{"compound": "clean m-HfO2(001)", "system": "surface O atom (bonded to 2 Hf, and to Si of the adsorbate; 0.1 Å above the adsorbate-free surface's top heavy atom) beside reacted SiMe3Cl (split into C3H9Si (on O) and Cl (on Hf)), coverage 0.95 × 10¹⁴ cm⁻²", "method": "r²SCAN ΔSCF on r²SCAN+rVV10 geometries", "remark": "its lab check passed, but had no case like this; the surface is metastable, as it has a lower form; other products may be lower", "O 1s XPS peak position on a binding-energy scale zeroed at the adsorbate-free surface's vacuum level and calibrated with one measured line [eV]": 536.74, "O 1s BE shift from the substrate signal [eV]": 0.69, "O 1s initial-state shift vs. the substrate line [eV]": 0.21, "final-state contribution to the O 1s core-level shift relative to the substrate peak [eV]": 0.48}
{"compound": "single Li adatom on a free-standing pristine InSe monolayer", "system": "at its landing site", "method": "r²SCAN+rVV10", "remark": "the spin state depends on the k-mesh", "m_Hirshfeld(Li) [μB]": 0.01, "total spin moment M_tot [μB]": 1}
{"compound": "H interstitial at the Σ5 (210)[001] symmetric tilt GB of CsCl-structured RuAl", "system": "areal solute density 2.51 atoms/nm²", "method": "r²SCAN + Landauer transport", "remark": "this method missed its lab check on pure metals' clean boundaries; may not be converged", "solute contribution to the specific grain boundary resistance [fΩ m²]": 0.22, "resistance–area product (RA) [fΩ m²]": 2.03, "mean reflection coefficient for electrons [%]": 73.1, "conductance per area from the Landauer formula [×10¹⁵ S/m²]": 0.3603}
{"compound": "antiparallel bilayer of PtSe2 on ZrS2 midway between AbC AcB and AbC BaC stacking", "system": "registry given bottom first, anions in caps, strained to a shared lattice constant a", "method": "rev-vdW-DF2", "remark": "not checked against measurements", "Δφ (electrostatic potential in vacuum, above minus below) [mV]": 29.3}
{"compound": "antipolar orthorhombic (Pbca) Hf0.5Zr0.5O2 with Y on 3.12% of the cation sites, Gd on 3.12% of the cation sites and compensating vacancies on 1.56% of the O sites", "system": "stress-free, one quasi-random Hf15Zr15YGdO63 cell", "method": "HSE06 on r²SCAN+rVV10 geometries", "remark": "not checked against measurements", "total energy relative to the ferroelectric orthorhombic phase (Pca21) [meV per formula unit]": -6.6}
{"compound": "amorphous ZrO2/amorphous Al2O3 heterostructure", "system": "O atom (bonded to 2 Al at 1.79 to 1.86 Å and 1 Zr at 2.06 Å; 2.9 Å from the defect's centre; 1.0 Å into the amorphous Al2O3 from the interface) at interstitial H (charge +1; at the interface) in a stack", "method": "HSE06 ΔSCF", "remark": "atoms' shifts narrowly missed their lab check; one small model of the interface", "O 1s chemical shift relative to the same atom in the absence of the defect [eV]": 0.21}
{"compound": "gas-phase dissociative ionization e⁻ + isoprene → CH2CHC(CH2)2 + H⁺ + 2 e⁻", "system": "parent molecule: 2-methyl-1,3-butadiene", "method": "r²SCAN-D4//ωB97X-D3(BJ)", "E_th (thermochemical, 0 K) [eV]": 17.19}
{"compound": "Bi_3/(2×2)-O/Ru(0001) (θ_O = 0.25 ML, O at hcp sites)", "system": "lowest-energy 3D or upright configuration", "method": "r²SCAN+rVV10", "remark": "the slab's magnetism may be an artefact", "minimum Bi-Bi interatomic distance in the cluster [Å]": 2.89, "closest contact with a surface Ru atom [Å]": 2.66, "Σq_Bader over the cluster atoms [e]": 0.66, "Hirshfeld net spin population N↑ − N↓ of the cluster [μB]": 0.0, "metal–support adhesion energy of the whole cluster, with the free cluster held in its adsorbed shape (positive if bound) [eV]": 4.48}